{"formula": "Sr2Pd4AuGa3", "sg": "No. 115", "xc": "DFT (r2SCAN)", "E_f [eV per atom]": -0.71}
{"formula": "Hf2Mo3Ge4", "sg": "No. 14", "xc": "hybrid DFT (HSE06)", "remark": "doubtful: it includes the strain energy of another functional's geometry", "E_f [eV per atom]": -0.43}
{"formula": "ZnIn2Se2S2", "sg": "No. 35", "xc": "PET-OMat-S (machine-learned potential)", "E_f [eV per atom]": -0.62}
{"formula": "CaTlSCl", "sg": "No. 160", "case": "free-standing 2D crystal, layer count 1", "xc": "DFT (LDA)", "remark": "doubtful: it includes the strain energy of another functional's geometry", "E_f [eV per atom]": -1.62}
{"formula": "Zr6C3O2", "sg": "No. 12", "xc": "r2SCAN+rVV10", "remark": "doubtful: it includes the strain energy of another functional's geometry", "E_f [eV per atom]": -1.76}
{"formula": "MgYAl4", "sg": "No. 164", "xc": "GAM", "remark": "doubtful: it includes the strain energy of another functional's geometry", "E_f [eV per atom]": -0.14}
{"formula": "Co3Ni5Cu2", "sg": "P3m1", "xc": "DFT-PBEsol", "E_f [eV per atom]": 0.03}
{"formula": "Fe4Co4Pt", "sg": "No. 44", "xc": "hybrid DFT (HSE06)", "remark": "doubtful: it includes the strain energy of another functional's geometry", "E_f [eV per atom]": -0.12}
{"formula": "α-quartz silicon dioxide", "observed": "formation enthalpy -910.94 kJ/mol (alpha, 298 K)", "xc": "PBEsol+D3(BJ)", "remark": "doubtful: it includes the strain energy of another functional's geometry", "E_f [eV per atom]": -2.78}
{"formula": "Y3LuSc4In2N10", "sg": "No. 5", "xc": "DFT-PBEsol", "E_f [eV per atom]": -1.52}
{"formula": "Y3GaSe2", "sg": "Immm", "xc": "DFT (r2SCAN)", "E_f [eV per atom]": -1.67}
{"formula": "CaMgLa4S6", "sg": "No. 10", "xc": "PET-OMat-S (machine-learned potential)", "E_f [eV per atom]": -1.99}
{"formula": "Cs2GeBr6", "sg": "No. 225", "xc": "PBEsol+D3", "remark": "doubtful: it includes the strain energy of another functional's geometry", "E_f [eV per atom]": -1.57}
{"formula": "BaTa2S6", "sg": "No. 12", "xc": "DFT-PBEsol", "E_f [eV per atom]": -1.13}
{"formula": "Co4NiCu", "sg": "No. 156", "xc": "PET-OMat-S (machine-learned potential)", "E_f [eV per atom]": 0.02}
{"formula": "vanadium(IV) telluride", "sg": "No. 160", "xc": "SevenNet-0 (machine-learned potential)", "remark": "doubtful: it includes the strain energy of another functional's geometry", "E_f [eV per atom]": -0.31}